DFT results

[r2SCAN+rVV10 and r2SCAN] Ag₂In₂Se₃S (space group #5): electron Fröhlich coupling constant = 0.295, electron polaron binding energy Ep = 6.9 meV, polaronic electron mass = 0.10 m_0, hole Fröhlich coupling constant = 0.588, polaron binding energy for holes = 14 meV, average LO phonon energy = 23 meV
[r2SCAN+rVV10 and r2SCAN] NaBrO₂·3H₂O (space group #2): electron Fröhlich coupling constant = 6.89, hole Fröhlich coupling constant = 8.58, average LO phonon energy = 43 meV